YbCu2Si2 (I4/mmm): theory against experiment

Lattice constant a
- measured: 3.923 Å (ThCr2Si2 type, powder, 300 K, X-ray diffraction)
- calculated, DFT-r2SCAN: 3.96 Å

Lattice constant c
- measured: 9.987 Å (ThCr2Si2 type, powder, 300 K, X-ray diffraction)
- calculated, DFT-r2SCAN: 9.882 Å